Computed values

Q: What does HISS give for the (110) face of L21 YCu<sub>2</sub>In (9.2 Å thin film) (remark: doubtful: it includes the strain energy of another functional's geometry)?
A: The surface energy per unit area is 1.40 J m-2.

Task: estimate the MACE-MPA-0 (machine-learned potential) result for the (100) face of BaCo<sub>2</sub>B<sub>2</sub> (No. 139) (12.6 Å thin film).
Answer: surface energy per unit area 1.26 J m-2

Task: estimate the WC result for the (110) face of TaCu<sub>2</sub>Al (No. 123) (10.1 Å thin film) (remark: doubtful: it includes the strain energy of another functional's geometry).
Answer: surface energy per unit area 1.99 J m-2

Q: What does optB88-vdW give for the (0001) face of Sc<sub>2</sub>Hf<sub>2</sub>Zr (No. 166) (13.0 Å thin film) (remark: doubtful: it includes the strain energy of another functional's geometry)?
A: The surface energy per unit area is 2.07 J m-2.

Task: estimate the r2SCAN result for the (110) face of Ti<sub>3</sub>Au<sub>5</sub> (No. 123) (12.0 Å thin film).
Answer: surface energy per unit area 1.30 J m-2

Task: estimate the PET-OMat-S (machine-learned potential) result for the (110) face of MnFeNi<sub>2</sub> (No. 47) (4.0 Å thin film) (remark: not the ground state; doubtful: the cells may differ in a second way, such as a distortion that only some of them made, so their differences needn't come from the stated change).
Answer: surface energy per unit area 1.83 J m-2

Q: What does PET-OMAD-S (machine-learned potential) give for the (11-20) face of VWTaC<sub>3</sub> (No. 156) (4.6 Å thin film)?
A: The surface energy per unit area is 3.10 J m-2.

Task: estimate the r²SCAN+SOC result for the (100) face of BaSr<sub>2</sub>Zn<sub>4</sub> (No. 71) (8.8 Å thin film) (remark: doubtful: it includes the strain energy of another functional's geometry).
Answer: surface energy per unit area 0.58 J m-2